Computed values

Calculations on PdAgCuO4 (Imma) with MACE-MPA-0 (machine-learned potential) yield a min. optical phonon freq. at Γ (imag. as negative) of 57.16 1/cm.
Calculations on YGa3 (Pm-3m) with PET-MAD-S 1.6 (machine-learned potential) yield a min. optical phonon freq. at Γ (imag. as negative) of 58.45 1/cm.